First-principles data

Formula & Symmetry & Method & Width of the hyperbolic frequency range [eV] & Mean imaginary part of the interband dielectric function from 800 to 2500 nm \\
\hline
RhZn3 & #139 & r²SCAN & 0.00 & 29 \\
Sc3Rh4Ga & #166 & r²SCAN & 0.00 & 51 \\
MgNi2Sn2 & #59 & r²SCAN & 0.00 & 24 \\
Nd2Ni5B4 & C2/m & r²SCAN & 0.00 & 34 \\
SrNiPtGa2 & #129 & r²SCAN & 0.00 & 38 \\
Sr2Pd6SnB & R-3m & r²SCAN & 0.00 & 32 \\
SrAgSn4 & #11 & r²SCAN & 0.00 & 67 \\
Sc4Zn2Al5 & P2/m & r²SCAN & 0.00 & 39 \\
Y3CuGa12 & #123 & r²SCAN & 0.00 & 61 \\
Pd3Pt3In2 & #47 & r²SCAN & 0.00 & 31 \\
Cu2PdTe6 & #162 & r²SCAN+rVV10 & 0.00 & 61 \\
Lu5In3O & #140 & r²SCAN & 0.00 & 38 \\
YNi4Cu & P-6m2 & r²SCAN & 0.00 & 49 \\
Zr7Pt3 & #186 & r²SCAN & 0.00 & 52 \\
Lu3Ru2Hg & #123 & r²SCAN & 0.00 & 18 \\
YZn5 & #191 & r²SCAN & 0.00 & 35 \\
Y6RuAg5 & #65 & r²SCAN & 0.00 & 22 \\
Ag8Ga6Sn & #148 & r²SCAN & 0.00 & 67 \\
Zr12AuAl3 & #123 & r²SCAN & 0.00 & 53 \\
Cu3Zn & #139 & r²SCAN & 0.00 & 2.5 \\
Zr4CSb2N & #164 & r²SCAN & 0.00 & 33 \\
BaMgPdGa2 & #44 & r²SCAN & 0.00 & 35 \\
Ti2Ta2Mo & C2/m & r²SCAN & 0.00 & 49 \\
LaPdCuSn2 & P21/m & r²SCAN & 0.00 & 21 \\
Y6Ru2Al & #71 & r²SCAN & 0.00 & 37 \\
SmNi2Si2 & #139 & r²SCAN & 0.00 & 26 \\
BaAlV2O8 & #164 & r²SCAN & 0.00 & 1.5 \\
Ca3Zn9Al2 & #71 & r²SCAN & 0.00 & 49 \\
LaRh2Ga3 & #63 & r²SCAN & 0.00 & 36 \\
V2Ni9Zn & #123 & r²SCAN & 0.00 & 64 \\
Ru4Rh4Pt & I4/mmm & r²SCAN & 0.00 & 130 \\
DyOs2 & #194 & r²SCAN & 0.00 & 49 \\